Calculations on the etch step (*Si)3SiH + H2O(g) + H2O(g) → (*Si)2SiH(OH) + *SiH + H2O(g) (H2O breaking the Si-Si back bond, with a second H2O as the proton's relay) on H-terminated Si(111) with one H per top-layer Si atom (surface area of 1.15 nm² per cell) with RPBE//r²SCAN+rVV10 (remark: r2SCAN+rVV10 missed its lab check on barriers) yield an activation energy Ea, referenced to the adsorbed state of 2.65 eV, a transition-state energy vs. reactants at infinite separation of 2.67 eV and a reverse barrier height referenced to the adsorbed products of 2.15 eV.
With HSE06-D3(BJ)//r²SCAN+rVV10 with a CCSD(T) cluster correction, we obtain for the etch step (*O)2SiF(OH) + HF(g) + NH3(g) → (*O)2SiF2 + H2O(g) + NH3(g) (HF replacing OH, with NH3 as the proton's relay) on α-quartz SiO2(0001) with a geminal silanol density of 9.7 nm⁻² (simulation cell of 1.44 nm²) (remark: r2SCAN+rVV10 missed its lab check on barriers; a higher saddle may lie on the way; a lower adsorbed state, with the proton already passed, may exist; a proton is already shared or passed in the adsorbed state; the saddle covers only a later part of the step; the saddle may be that of another motion) a forward barrier from the adsorbed state of 0.46 eV and an overall barrier height (greatest energy of any state above any preceding one, desorption steps included) of 1.10 eV.
Calculations on the reaction [I]* + Hf(NMe2)4 → NMe2* + [I]Hf(NMe2)3 (Hf(NMe2)4 = tetrakis(dimethylamido)hafnium) at a full inhibitor layer of iodoethane (bound by EtI → C2H5* + I*; 1.7 per nm²) on non-crystalline HfO2 with 6.7 surface OH groups per square nanometer (A = 1.19 nm² per cell) with optB88-vdW//r²SCAN+rVV10 (remark: not checked against measurements; crowded by its periodic images; from a constrained structure, not a true saddle; one patch of a glass that a learned potential made; the constraint may raise the top) yield an activation energy Ea referenced to the adsorbed state of 0.38 eV.
Calculations on the reaction O-H* + Ru(EtCp)(dmpd) → O-Ru(dmpd)* + EtCpH (Ru(EtCp)(dmpd) = (2,4-dimethylpentadienyl)(ethylcyclopentadienyl)ruthenium) on β-Si3N4(0001) surface terminated with 6.0 OH nm⁻² and 6.0 NH nm⁻² (A = 1.50 nm² per cell) with rev-vdW-DF2//r²SCAN+rVV10 (remark: r2SCAN+rVV10 missed its lab check on barriers; the slab has a lower form) yield an activation energy Ea referenced to the adsorbed state of 1.57 eV and an ETS − E(separated reactants) of 0.70 eV.
Calculations on the reaction H* + H* → H2(g) (recombinative desorption) at the two atoms of the upper terrace's last dimer (Ge-H and Ge-H) on stepped Si(001)-2x1:H surface, SB steps, rebonded edge structure (A = 4.73 nm² per surface cell) with r²SCAN+rVV10 (remark: this method missed its lab check on barriers) yield a barrier height of 2.08 eV and an Eb,rev referenced to the adsorbed products of 0.65 eV.
With rev-vdW-DF2//r²SCAN+rVV10, we obtain for the reaction WF6 → WF5* + F* on bare TiN(100) (1.16 nm² cell) (remark: r2SCAN+rVV10 missed its lab check on barriers; the path was followed in a higher electronic state) an activation energy Ea referenced to the adsorbed state of 0.58 eV and an ETS − E(separated reactants) of -2.36 eV.
With r²SCAN+rVV10, we obtain for the etch step CH2F2(g) → CH2F (on 1 O and 1 Ti) + F (on 1 Ti) (CH2F2 breaking its C-F bond) on pristine (101) facet of anatase TiO2 (simulation cell of 1.16 nm²) (remark: not checked against measurements) a forward barrier from the adsorbed state of 1.29 eV, a relative TS energy (separated reactants = 0) of 0.70 eV, a reverse activation barrier of 2.09 eV and an overall reaction barrier, taken as the greatest climb from any state to one after it of 1.29 eV.
With r²SCAN+rVV10, we obtain for the reaction O-H* + SiMe3(NMe2) → O-SiMe3* + HNMe2 (first ligand exchange) on hydroxylated bixbyite Y2O3(111), with 3.1 bridging OH per nm² (1.94 nm² cell) (remark: this method missed its lab check on barriers) an Ea (relative to the adsorbed state) of 0.99 eV, a saddle-point energy relative to the separated reactants of 0.15 eV, an Eb,rev referenced to the adsorbed products of 2.25 eV and an overall kinetic barrier for reaction and desorption (largest cumulative climb between any state and a later one) of 0.99 eV.
With r²SCAN+rVV10, we obtain for the reaction SiH4(g) + H* → SiH3* + H2(g) (exchange with a surface group; the molecule's Si atom gives one of its own H atoms to the leaving group, and takes the surface's) at a surface Si atom on H-covered Si0.75Ge0.25(001)-2×1, strained to the lattice of Si (−1.0%) (2.36 nm² cell) (remark: not checked against measurements; one random arrangement of the alloy) an Ea (relative to the adsorbed state) of 2.36 eV, a saddle-point energy relative to the separated reactants of 2.16 eV, an Eb,rev referenced to the adsorbed products of 2.35 eV and an overall kinetic barrier for reaction and desorption (largest cumulative climb between any state and a later one) of 2.36 eV.